BaSeAsPO$_{8}$ (Cm, #8) by HSE (remark: doubtful) => orientationally averaged effective hole mass (harmonic average) 1.872 m0
NbV$_{5}$ (P$\bar{3}$m1, #164) by GGA-PBEsol => theoretical electronic band gap 0.00 eV
Ba$_{6}$Sr$_{2}$Mg (Cm, #8) by AM05 (remark: doubtful: it includes the strain energy of another functional's geometry) => E$_{form}$ 0.07 eV atom⁻¹
Hf$_{5}$Nb$_{4}$C$_{6}$ (P1, #1) by HSE (remark: doubtful: it includes the strain energy of another functional's geometry) => mixing energy relative to Hf$_{3}$C$_{2}$ and Nb$_{3}$C$_{2}$ in the R$\bar{3}$m structure -13.42 meV/atom
Ti4FeNi (Cmmm) by PET-OMat-S (machine-learned potential) => min. optical phonon freq. at Γ (imag. as negative) 148.1 cm⁻¹
Co4ZnGa3 (P4/mmm), (110) surface, 4.0 Å film by HSE => magnetization M 0.86 μ_B/atom
Zr4Ag (I4/m), (101) surface, 10.7 Å film by r²SCAN => E$_{vac}$ − E$_{F}$ 3.37 eV
Pd$_{3}$Ag (P6$_{3}$/mmc, #194) by SOGGA => density of electronic states g(E) within roughly 0.2 eV on either side of the Fermi level 1.175 states/eV per atom
ordered Ga$_{0.5}$Al$_{1.5}$BP$_{3}$ (C2, #5), phosphorus-site germanium (Ge$_{\mathrm{P}}$) (next to 2 Al and 2 B), sublattice concentration 1/18 by r²SCAN+rVV10 => energy of substitution 1.78 eV
Nb$_{5}$Mo(010) surface (Cmmm, #65), 20.5-Å-thick slab by GGA-PBEsol => ⟨d$_{NN}$⟩ 2.740 angstrom, slab thickness d between the centres of the outermost atoms 18.10 angstrom, separation of the closest pair of atoms 2.673 angstrom
beta-magnesium molybdate, molybdenum-site nickel (Ni$_{\mathrm{Mo}}$) (site 2 of 2), sublattice concentration 1/4 by BLYP => total spin moment per cell 4 μ_B, highest spin magnetic moment among all atomic sites 1.191 μ_B
ordered In$_{0.25}$Ga$_{0.75}$Se$_{0.875}$S$_{0.125}$ (P3m1, #156), neutral antisite gallium on the indium sublattice (Ga$_{\mathrm{In}}$) (site 1 of 2), 48-site supercell, all Δμ = 0 relative to the elemental phases by r²SCAN+D3(BJ) => formation energy E$_{f}$ -0.22 eV
SrAgCu (P$\bar{6}$m2, #187) by HSE => theoretical electronic band gap 0.00 eV
LaYSc$_{2}$Pt$_{4}$ (P4/mmm, #123) by PET-MAD-S 1.6 (machine-learned potential) => atomic volume 20.1 Å³ per atom
InGa2Al2P5 (Cm), (010) surface, 5.9 Å film by HISS => theoretical min. direct gap 1.685 eV
K$_{2}$YSbTe$_{4}$ (P2/m, #10), neutral missing yttrium atom (v$_{\mathrm{Y}}$), 32-atom host supercell by HSE (remark: doubtful) => total spin moment per cell 3 μ_B
SrHgPb (P6$_{3}$mc, #186) by GGA-PBEsol => atomic volume 29.4 Å³ per atom
Zn$_{2}$PCl (I$\bar{4}$2d, #122) by PBEsol+D3(BJ) => E$_{form}$ -0.46 eV atom⁻¹
infinite-layer SrCuO$_{2}$ (P4/mmm, #123), strontium-site calcium (Ca$_{\mathrm{Sr}}$), sublattice concentration 1/8 by optB88-vdW => density of electronic states g(E) within roughly 0.4 eV on either side of the Fermi level 0.202 states/eV per atom
ordered In$_{0.625}$Ga$_{0.375}$P (Cm, #8), indium-site zinc (Zn$_{\mathrm{In}}$) (site 3 of 5), sublattice concentration 1/15 by HSE (remark: doubtful: differences from other cells or methods may come from unequal k-meshes, smearings or other settings) => theoretical largest energy gap near the Fermi level 1.350 eV
1T-palladium ditelluride, palladium-site hafnium (Hf$_{\mathrm{Pd}}$), sublattice concentration 1/9 by GGA-PBEsol => energy of substitution 0.01 eV
Y$_{4}$PtIn$_{3}$, (110) slab, ~10 Å thick, indexed on the ordered crystal's axes by HSE (remark: doubtful: this k-mesh is coarse for a metal) => E$_{vac}$ − E$_{F}$ 3.50 eV
AgCd$_{2}$AlO$_{4}$(100) surface (I$\bar{4}$2m, #121), 5.1-Å-thick slab by LDA => theoretical electronic band gap 0.70 eV
BiGaSnTe (R3m, #160) by rVV10 => atomic volume 35.5 Å³ per atom
gadolinium niobate(101) surface (I4$_{1}$/a, #88), 4.7-Å-thick slab by HSE => highest spin magnetic moment among all atomic sites 6.893 μ_B
ordered MgS$_{0.25}$Te$_{0.75}$ (Pmn2$_{1}$, #31), magnesium-site antimony (Sb$_{\mathrm{Mg}}$) (site 3 of 3), sublattice concentration 1/16 by r²SCAN => total spin moment per cell 1 μ_B, highest spin magnetic moment among all atomic sites 0.397 μ_B
Ti$_{2}$MnTe$_{6}$, tellurium-site arsenic (As$_{\mathrm{Te}}$) (next to 2 Mn and 1 Ti) in a sheet, sublattice concentration 1/18 by r²SCAN+rVV10 => density of electronic states g(E) within roughly 0.4 eV on either side of the Fermi level 0.354 states/eV per atom, highest spin magnetic moment among all atomic sites 3.582 μ_B
WPt$_{4}$Cu$_{3}$ (C2/m, #12), neutral missing platinum atom (v$_{\mathrm{Pt}}$), 32-site supercell, all Δμ = 0 relative to the elemental phases by r²SCAN => formation energy E$_{f}$ 2.27 eV
HfZrO (P2/m, #10) by r²SCAN => density of electronic states g(E) within roughly 0.4 eV on either side of the Fermi level 0.386 states/eV per atom, arithmetic mean of the Voigt and Reuss shear moduli 110.9 GPa, Young's modulus E in the Hill approximation 274.4 GPa, mixing energy relative to Zr$_{2}$O and Hf$_{2}$O in the Pnnm structure 3.596 meV/atom, ν$_{VRH}$ 0.237, polycrystalline longitudinal sound velocity 5.629 km/s
WRu$_{3}$(100) surface (I4/mmm, #139), 7.6-Å-thick slab by r²SCAN => density of electronic states g(E) within roughly 0.2 eV on either side of the Fermi level 1.016 states/eV per atom
Y$_{2}$RuNiGa$_{4}$ (Amm2, #38), yttrium-site tantalum (Ta$_{\mathrm{Y}}$) (next to 10 Ga and 3 Ni), sublattice concentration 1/8 by PET-OMAD-S (machine-learned potential) => energy of substitution 1.73 eV
ordered LaSe$_{0.5}$S$_{1.5}$ (Imm2, #44) by MACE-MPA-0+D3(BJ) (machine-learned potential) => polycrystalline transverse sound velocity 1.936 km/s, θ$_{D}$^el 219.6 K